Computed values

Cu3 Fe1 In2 S6 (No. 5) / r²SCAN (remark: not the ground state; doubtful: it includes the strain energy of another functional's geometry) / mixing energy relative to CuInS2 and CuFeS2 in the P-4m2 structure: -81.69 meV per atom